{"formula": "monoclinic HfO2", "case": "defect pair of interstitial O and interstitial O, charge +1, spin 1/2, about C1 symmetry, nucleus: O with 1 O at 1.46 Å and 3 Hf at 2.17 to 2.29 Å, part of the defect, 4.71 Å from the atom with the most spin", "xc": "PBEsol on HSE06 geometries", "isotropic ¹⁷O hyperfine constant A_iso [MHz]": 0.08, "¹⁷O dipolar hyperfine coupling T (A∥ = a_iso + 2T) [MHz]": -0.10, "quadrupolar coupling constant χ of oxygen-17 [MHz]": -16.7, "local spin population from Voronoi analysis [electrons]": 0.000}
{"formula": "quartz (SiO2)", "sg": "P3_221", "case": "defect pair of a N-on-O substitution and a Mg-on-Si substitution, charge 0, spin 1/2, about C1 symmetry, nucleus: O with 2 Si at 1.62 to 1.64 Å, 2.71 Å from the atom with the most spin", "xc": "PBEsol on HSE06 geometries", "isotropic ¹⁷O hyperfine constant A_iso [MHz]": -4.47, "¹⁷O dipolar hyperfine coupling T (A∥ = a_iso + 2T) [MHz]": -1.45, "quadrupolar coupling constant χ of oxygen-17 [MHz]": -5.59, "local spin population from Voronoi analysis [electrons]": 0.008}
{"formula": "InGaZnO4", "sg": "P2/m", "case": "vacancy of Ga next to a vacancy of O, Ga and Zn ordered in rows, charge 0, spin 1/2, on the O site with 2 Ga and 2 Zn at a mean 1.99 Å, about C1 symmetry, nucleus: O with 3 In at 2.10 to 2.11 Å, 3.1 Å from the atom with the most spin", "xc": "hybrid DFT (HSE06)", "isotropic ¹⁷O hyperfine constant A_iso [MHz]": -5.83, "¹⁷O dipolar hyperfine coupling T (A∥ = a_iso + 2T) [MHz]": -4.61, "quadrupolar coupling constant χ of oxygen-17 [MHz]": 3.07, "EFG asymmetry (Vxx − Vyy)/Vzz": 0.08, "local spin population from Voronoi analysis [electrons]": 0.025, "spin-up minus spin-down s occupation in the atom's PAW sphere [electrons]": 0.001}
{"formula": "corundum (Al2O3)", "case": "vacant O site, charge +1, spin 1/2, about C2 symmetry, nucleus: O with 4 Al at 1.83 to 2.02 Å, 3.48 Å from the atom with the most spin, mean of 2 alike", "xc": "PBEsol on HSE06 geometries", "isotropic ¹⁷O hyperfine constant A_iso [MHz]": -11.1, "¹⁷O dipolar hyperfine coupling T (A∥ = a_iso + 2T) [MHz]": -2.29, "quadrupolar coupling constant χ of oxygen-17 [MHz]": 2.13, "local spin population from Voronoi analysis [electrons]": 0.024}